{"compound": "As1 Ga1 Rh4", "space_group": "Pmc2₁", "method": "DFT (r2SCAN)", "imaginary part of the interband dielectric function at 0.5 eV": 82, "imaginary part of the interband dielectric function at 0.75 eV": 47, "imaginary part of the interband dielectric function at 1 eV": 48, "imaginary part of the interband dielectric function at 1.25 eV": 46, "imaginary part of the interband dielectric function at 1.5 eV": 35, "imaginary part of the interband dielectric function at 2 eV": 25}
{"compound": "Mo1 S3 Se1 W1", "space_group": "P6̄m2", "method": "r²SCAN+rVV10", "enthalpy of formation [eV/atom]": -0.9}